Simulation summary

Task: estimate the PBEsol result for Li₂BaTa₂O₇ (I4/mmm) (+1.5% axial strain along [110] at fixed cross-section) (remark: doubtful).
Answer: hole conductivity effective mass (directional harmonic mean) 1.423 m_0

Q: What does r²SCAN+rVV10 give for GaSc3O6 (R3) (-2% biaxial strain in the (0001) plane)?
A: The hole conductivity effective mass (directional harmonic mean) is 2.345 m_0.

Q: What does PBEsol give for ordered Mg₀.₂₅Zn₀.₇₅O (P3m1) (ε_biax = +2.4% in the (0001) plane)?
A: The hole conductivity effective mass (directional harmonic mean) is 0.807 m_0, the E_strain is 8.384 meV atom⁻¹ and the ⟨σ∥⟩ (tension positive) is 4.588 GPa.

Task: estimate the PBE result for Be₃HgS₂Se₂ (R3m).
Answer: hole conductivity effective mass (directional harmonic mean) 0.387 m_0

Task: estimate the r²SCAN+D3(BJ)-ATM result for Ga₄ScAlN₆ (Cm) (remark: doubtful).
Answer: hole conductivity effective mass (directional harmonic mean) 0.588 m_0

Task: estimate the PBEsol result for low cristobalite (silicon(IV) oxide) (-1% [110] uniaxial strain).
Answer: hole conductivity effective mass (directional harmonic mean) 1.808 m_0, E_strain 0.457 meV atom⁻¹ and uniaxial stress (+ tensile, − compressive) -0.512 GPa

Q: What does rev-vdW-DF2 give for chalcopyrite magnesium germanium diarsenide?
A: The hole conductivity effective mass (directional harmonic mean) is 0.140 m_0.

Task: estimate the PBE result for fluorite magnesium difluoride (Fm3̄m).
Answer: hole conductivity effective mass (directional harmonic mean) 2.027 m_0